hexagonal PdSnTi [P6_3/mmc, no. 194], Mössbauer signal from 119Sn nuclei | DFT (r2SCAN) | isomeric shift of Sn referred to CaSnO3 or SnO2 1.54 mm/s | quadrupole splitting ΔE_Q of Sn -1.36 mm/s | principal component of the electric field gradient at the tin site 16.4 ×10²¹ V/m² | quadrupole asymmetry parameter for tin 0.02
monoclinic ClHg2P3 [C2/c, no. 15] | DFT (r2SCAN) | shear elastic modulus 26.6 GPa | modulus of elasticity in tension 69.0 GPa | Poisson's ratio 0.30 | ρ_calc 6.57 g/cm^3 | hydrostatic bulk modulus 53.3 GPa | universal anisotropy factor A_U 1.2